Calculated properties

amorphous In-Zn-O with In:Zn = 1:5, In atom (bonded to 6 O; 3.91 Å from the defect) at an O vacancy (charge +2; the missing O was bonded to 4 Zn; nearest metals Zn at 1.9 Å, Zn at 2.0 Å, Zn at 2.1 Å, Zn at 2.9 Å and Zn at 3.3 Å) | LAK on r²SCAN geometries (remark: such values missed their lab check, which had only other elements; a learned potential made the glass; the sign means little, as η is near 1) | ¹¹⁵In NQCC (C_Q) 100 MHz
β-Ga2O3 [C2/m], P on O's site, on the O site with 3 Ga neighbours at a mean 1.91 Å, net spin 0 μB at charge +1 and 1 μB at charge 0, in a metastable form at charge +1 | DD-r²SCAN (remark: a lower electronic state was found; one charge is never the lowest (negative U); one vibration describes it poorly; such values missed their lab check) | S (q = +1, from the q = 0 geometry) 40 | ħΩ (charge +1, +1/0 configuration coordinate) 58 meV | ħΩ (charge 0, +1/0 configuration coordinate) 44 meV
Sb2Te3 [R-3m], tetradymite structure, uniaxial tensile stress along [0001] | optB88-vdW | true stress σ at a tensile strain of 1% 0.23 GPa | true stress σ at a tensile strain of 2.5% 0.54 GPa | true stress σ at a tensile strain of 5% 0.92 GPa | true stress σ at a tensile strain of 7.5% 1.16 GPa | true stress σ at a tensile strain of 8.8% 1.22 GPa | true stress σ at a tensile strain of 10% 1.26 GPa
reaction NH* → H* + N* on Al/Cu-terminated θ-CuAl2(101) | optB88-vdW//rev-vdW-DF2 (remark: the same calculation in rev-vdW-DF2 missed its lab check) | activation energy from the adsorbed reactant 1.30 eV
CO adlayer on Al-terminated D0₂₃ ZrAl3(110), 1.47 nm² surface supercell | rev-vdW-DF2 (remark: not checked against measurements) | ΔE_ads per adsorbate (mean, 12.2 nm^-2, negative = exothermic) -0.73 eV
monoclinic HfO2, sulfur on the oxygen site next to a hydrogen interstitial defect, O sublattice position coordinated by 3 Hf atoms, mean separation 2.08 Å, total spin magnetization 1 μB (charge state 0), 0 μB (charge state -1) | HISS (remark: one charge is never the lowest (negative U); such values missed their lab check) | vertical photoluminescence energy for electron capture at charge 0 1.13 eV | E_opt (vertical), electron photoionization to the conduction band from charge -1 4.90 eV
antipolar orthorhombic (Pbca) ZrO2 with In on 6.25% of the cation sites and compensating vacancies on 1.56% of the O sites, clamped to the polar phase's (001) plane at 0% biaxial strain, in its own lowest orientation, one quasi-random Zr30In2O63 cell | PBEsol (remark: not checked against measurements) | shortest pseudocubic lattice parameter 5.038 Å | bpc (apc ≤ bpc ≤ cpc) 5.060 Å | longest pseudocubic axis 5.257 Å
zircon-type HfSiO4, boron on the silicon site next to titanium on the hafnium site, lowest-energy structure taken separately for each charge | r2SCAN (remark: the pair may not be bound; not checked against measurements) | triple acceptor level (2−/3−) above Ev 5.67 eV | rate of change with pressure of ET − EV for the (-2/-3) level 44 meV/GPa | ∂(E_CBM − ε(-2/-3))/∂P -19 meV/GPa
GaP, zirconium on the gallium site, charge -1, spin 1, about Td symmetry, nucleus: P with 3 Ga at 2.33 to 2.34 Å and 1 Zr at 2.51 Å, 2.51 Å from the atom with the most spin, mean of 4 alike | r²SCAN on HSE06 geometries | spin density integrated over the atom's Voronoi cell 0.062 electrons
bimolecular gas-phase abstraction step CF3 + GeH4 → CHF3 + GeH3 | CCSD(T)//ωB97X-D3(BJ) | ΔrH(298 K) -86.5 kJ/mol
a Ga dangling bond (backed by two As and one O) near the interface of Al2O3 on cation-terminated In0.5Ga0.5As(001), 0.5 Å into the In0.5Ga0.5As from interface 1, the upper cation-terminated (001) face of In0.5Ga0.5As against Al2O3, total charge 0, reaction: among the atoms of Ga• + HCl, a step that breaks As-In, In-O, O-Al and Cl-H and forms In-O, In-Cl, Ga-H and Al-O | HISS + transition-state theory with a kT/h prefactor (remark: one path at one site in one model; a more direct path may be much lower; not checked against measurements) | zero-point-corrected log10 of the reverse reaction rate in s⁻¹ at 125 °C 0.8 | zero-point-corrected log10 of the reverse reaction rate in s⁻¹ at 400 °C 6.0
SiH2CH3 on Co/Si-terminated CoSi(100) with 1.3 iPr-amd nm⁻² preadsorbed, 1.56 nm² cell, iPr-amd: N,N'-diisopropylacetamidinate | optB88-vdW//rev-vdW-DF2 (remark: the same calculation in rev-vdW-DF2 missed its lab check on clean surfaces; the clean surface's cell may differ in width) | shift in adsorption energy vs. the clean surface (positive if weaker) -0.11 eV
the reaction Ir(MeCp)(cod)* → Ir(MeCp)* + cod* on Ir(111) precovered with 5.0 O per nm², 1.61 nm² cell, cod: 1,5-cyclooctadiene | harmonic transition-state theory on optB88-vdW//rev-vdW-DF2 (remark: the same calculation in rev-vdW-DF2 missed its lab check on clean surfaces' barriers; the barrier may be too high, as the path starts above the reactants' lowest state; DFT didn't follow the whole path; may be too fast, as any rise to the separated fragments isn't counted) | log₁₀ of the forward rate constant kf (s⁻¹) at 200 °C -9.9 | log₁₀ of the forward rate constant kf (s⁻¹) at 300 °C -5.8 | log₁₀ of the forward rate constant kf (s⁻¹) at 400 °C -2.9 | log10 of the reactive sticking probability at 300 °C, assuming no blocking by the layer -9.8
ZnO, osmium on the zinc site, lowest-energy structure taken separately for each charge | r2SCAN (remark: not checked against measurements) | triple donor level (3+/2+) above Ev 0.23 eV | rate of change with pressure of ET − EV for the (+3/+2) level -39 meV/GPa | ∂(E_CBM − ε(+3/+2))/∂P 49 meV/GPa
H/InN(0001), with the reaction site excluded from the H coverage, reaction Cl* + H* → HCl(g) (recombinative desorption) at two neighbouring top atoms (In-Cl and In-H), 75% H coverage of the top-layer atoms, lateral cell area 1.30 nm² | rev-vdW-DF2//r²SCAN+rVV10 (remark: not checked against measurements) | net reaction energy to the desorbed, separated products 1.67 eV
GaAs(110) clean surface, reaction PH3(g) → PH2* + H* (dissociative adsorption; PH2 goes to the Ga atom and H to the P atom) at two bonded surface atoms (bare Ga and bare P), surface cell area 1.35 nm² | HSE06-D3(BJ)//r²SCAN+rVV10 (remark: not checked against measurements) | adsorption energy prior to reaction, negative for binding -0.97 eV | E(product) − E(separated reactants) -1.05 eV
perovskite-type GdScO3, coherently strained (111) film, biaxial ε∥ = 0%, P21/c symmetry | DD-PBE0 on r²SCAN+rVV10 geometries (remark: not checked against measurements; functionals give different space groups; 4f levels left out) | computed Eg 6.4 eV
gaseous BeS, name: beryllium monosulfide | binary-encounter-Bethe (BEB) theory on G0W0 levels//ωB97X-D3(BJ) (remark: this method missed its lab check) | peak total electron-impact ionisation cross-section 7.52 Å²
N substituting for O near the a-Al2O3/a-InGaZnO4 interface, distance to interface 2 = 2.6 Å, in a-Al2O3, Al coordination number 2 | HSE06 (remark: one site in one model; its depth differs with its charge) | total spin magnetization in charge state +4 1 Bohr magnetons | N–O bond length, the shortest bond of the N atom, in charge state +4 1.320 Å | intrinsic atomic orbital (IAO) partial charge of N in charge state +4 0.13 e | largest atomic Hirshfeld spin population, on N, charge state +4 0.63 Bohr magnetons
GeSe with an amorphous structure, reaction Ge-Se + HCl → Ge-Cl + H-Se of one molecule with one Ge-Se bond, arithmetic mean across 3 typical bonds | rev-vdW-DF2 on r²SCAN+rVV10 geometries (remark: barely checked against measurements; a learned potential made the glass; probably about 0.2 eV too low, to judge by coupled cluster on molecules; many such bonds gave no path; at some sites the attacked bond doesn't fully break; at some sites a higher saddle may lie on the way) | reaction barrier measured from the free molecule and the empty glass 0.84 eV | activation barrier ΔE‡ referenced to the molecule's most stable precursor state at the bond 0.68 eV
4H-SiC (P63mc) with Cd on 1.56% of the C sites (7.6×10²⁰ cm⁻³), periodic array of neutral dopants, site beside 4 Si (hexagonal), at the undoped r2SCAN lattice, site symmetry 3m, no spin-orbit coupling | HSE06 on r²SCAN geometries (remark: not checked against measurements) | computed majority-channel Cd p gap-level centroid, E − E_VBM 1.73 eV | computed majority-spin Cd p in-gap band minimum relative to the VBM 1.50 eV | computed top of the spin-majority Cd p states within the gap relative to the valence band maximum 1.99 eV | occupancy of the majority-spin Cd p level in the band gap 100 % | majority-spin Cd p gap-level weight on Cd 29 %
Ti2AlC [P6_3/mmc], cadmium on the titanium site | RPBE on r²SCAN geometries (remark: not checked against measurements) | solution energy of Cd relative to bulk Cd and bulk Ti 3.57 eV
complexation reaction [CeF3(H2O)4] + F⁻ ⇌ [CeF4(H2O)3]⁻ + H2O in aqueous solution | r²SCAN-D4/SMD//B3LYP-D4 with 12 explicit outer waters (remark: the same calculation in ωB97M-V/SMD missed its lab check; the method's mean absolute error on like measurements is 2.9 log units; Ce's f orbital was held fixed, which can move it by several kJ/mol) | log₁₀ K_bind (25 °C) -0.3
clean (100) surface of TiN, surface Ti atom (bonded to 5 N, and to N of the adsorbate; 0.2 Å above the adsorbate-free surface's top heavy atom) beside the adsorbed product of the step Zr(NMe2)4 → Zr(NMe2)3* + NMe2*, 0.86 nm⁻² coverage | r²SCAN+rVV10 (remark: the program warned about the relaxation's electronic state; the product may have lower forms) | distance from Ti to its nearest bonded N neighbour 2.12 Å | length of the longest titanium–nitrogen bond 2.30 Å | surface–adsorbate Ti–N bond length 1.99 Å